First-principles data

* CsSr2IO6 (space group R3): r2SCAN theoretical least direct gap 3.18 eV, theoretical band gap with spin-orbit coupling 3.17 eV